At the r²SCAN level, a Pd<sub>6</sub>Ag<sub>5</sub>Ga(1 0 0) slab (space group Immm) shows a surface energy of 1.23 J/m2. According to r²SCAN, an Al<sub>4</sub>GeO<sub>8</sub>(2 0 -1) slab (space group C2/m) has a surface energy of 1.10 J/m2. According to r²SCAN, a MnRh<sub>5</sub>Zn<sub>6</sub>(1 1 2) slab (space group Immm) has a surface energy of 1.78 J/m2. At the r2SCAN+rVV10 level, an YPt<sub>2</sub>Sn(10-11) slab (space group P6<sub>3</sub>/mmc) shows a surface energy of 1.67 J/m2. According to r2SCAN+rVV10, a Li<sub>2</sub>CdSb(3 1 0) slab (space group Fm-3m) has a surface energy of 0.59 J/m2. According to r²SCAN, the (401) surface of Gd4CCl5 (space group C2/m) has a surface energy of 0.28 J/m2. According to r²SCAN, a ScNbP(2 1 0) slab (space group Pnma) has a surface energy of 1.84 J/m2. According to r²SCAN, a Hg<sub>8</sub>Cd<sub>7</sub>SbO<sub>16</sub>(0 1 0) slab (space group C2/m) has a surface energy of 0.55 J/m2. At the r²SCAN level, a BaYF<sub>5</sub>(1 1 0) slab (space group C2/c) shows a surface energy of 0.55 J/m2. At the r²SCAN level, a Pt<sub>9</sub>Ag<sub>17</sub>Sn(10-17) slab (space group R3m) shows a surface energy of 1.20 J/m2. At the r²SCAN level, a ScZr<sub>2</sub>N<sub>2</sub>(1 0 5) slab (space group Immm) shows a surface energy of 1.67 J/m2. According to r²SCAN, a NbPd<sub>6</sub>Ag(1 0 1) slab (space group Cmmm) has a surface energy of 1.52 J/m2.